Calculated properties

According to rev-vdW-DF2//r²SCAN+rVV10, CO adsorbed on amorphous SiO2 with 4.1 F per nm² (coverage 0.69 per nm², intact) (remark: not checked against measurements; one small patch, and a learned potential made the glass; the surface is metastable, as it has a lower form) has an E_ads (negative for stable adsorption) of -0.18 eV. At the r²SCAN+rVV10 level, single Ni atom on freestanding 1T-SnS₂ monolayer with one S vacancy in the top S layer (at its most stable site) shows an out-of-plane position relative to the sheet center plane of -0.69 Å, an electrons lost by Ni according to Bader charge analysis of 0.12 e, a m_Hirshfeld(Ni) of 0.00 Bohr magnetons, a net magnetic moment (spin) of 0 Bohr magnetons, a shortest Ni-S distance of 2.33 Å and a shortest Ni-Sn distance of 2.41 Å.